At the r2SCAN level, Al3ZnSc3Si2 (#189) shows an absorption cross section per particle volume (C_abs/V) for a small sphere immersed in water, 400 to 700 nm of 12 μm²/μm³ and an absorption cross section per particle volume (C_abs/V) for a small sphere immersed in water, 700 to 1350 nm of 4.3 μm²/μm³. According to r2SCAN, Al6RhLa (#123) has an absorption cross section per particle volume (C_abs/V) for a small sphere immersed in water, 400 to 700 nm of 14 μm²/μm³ and an absorption cross section per particle volume (C_abs/V) for a small sphere immersed in water, 700 to 1350 nm of 5.2 μm²/μm³. At the r2SCAN level, GaPt5Sc2 (#55) shows an absorption cross section per particle volume (C_abs/V) for a small sphere immersed in water, 400 to 700 nm of 10 μm²/μm³ and an absorption cross section per particle volume (C_abs/V) for a small sphere immersed in water, 700 to 1350 nm of 2.9 μm²/μm³. At the r2SCAN level, Ir2V3Nb3 (#155) shows an absorption cross section per particle volume (C_abs/V) for a small sphere immersed in water, 400 to 700 nm of 10 μm²/μm³ and an absorption cross section per particle volume (C_abs/V) for a small sphere immersed in water, 700 to 1350 nm of 2.8 μm²/μm³. According to r2SCAN, Zr2ScSb (#63) has an absorption cross section per particle volume (C_abs/V) for a small sphere immersed in water, 400 to 700 nm of 15 μm²/μm³ and an absorption cross section per particle volume (C_abs/V) for a small sphere immersed in water, 700 to 1350 nm of 6.1 μm²/μm³. At the r2SCAN level, Mg6In5Bi (Cmmm) shows an absorption cross section per particle volume (C_abs/V) for a small sphere immersed in water, 400 to 700 nm of 7.5 μm²/μm³ and an absorption cross section per particle volume (C_abs/V) for a small sphere immersed in water, 700 to 1350 nm of 2.5 μm²/μm³. According to r2SCAN, Al4Si (#87) has an absorption cross section per particle volume (C_abs/V) for a small sphere immersed in water, 400 to 700 nm of 2.9 μm²/μm³ and an absorption cross section per particle volume (C_abs/V) for a small sphere immersed in water, 700 to 1350 nm of 0.82 μm²/μm³. At the r2SCAN level, CoZrBN (#129) shows an absorption cross section per particle volume (C_abs/V) for a small sphere immersed in water, 400 to 700 nm of 14 μm²/μm³ and an absorption cross section per particle volume (C_abs/V) for a small sphere immersed in water, 700 to 1350 nm of 7.4 μm²/μm³. According to r2SCAN, AlZn2Rh3 (#65) has an absorption cross section per particle volume (C_abs/V) for a small sphere immersed in water, 400 to 700 nm of 19 μm²/μm³ and an absorption cross section per particle volume (C_abs/V) for a small sphere immersed in water, 700 to 1350 nm of 7.9 μm²/μm³. According to r2SCAN, Mg2SbN (#166) has an absorption cross section per particle volume (C_abs/V) for a small sphere immersed in water, 400 to 700 nm of 22 μm²/μm³ and an absorption cross section per particle volume (C_abs/V) for a small sphere immersed in water, 700 to 1350 nm of 3.7 μm²/μm³. According to r2SCAN, PtRhCo6 (#187) has an absorption cross section per particle volume (C_abs/V) for a small sphere immersed in water, 400 to 700 nm of 9.5 μm²/μm³ and an absorption cross section per particle volume (C_abs/V) for a small sphere immersed in water, 700 to 1350 nm of 3.2 μm²/μm³. According to r2SCAN, orthorhombic Er5Si4 has an absorption cross section per particle volume (C_abs/V) for a small sphere immersed in water, 400 to 700 nm of 15 μm²/μm³ and an absorption cross section per particle volume (C_abs/V) for a small sphere immersed in water, 700 to 1350 nm of 5.8 μm²/μm³.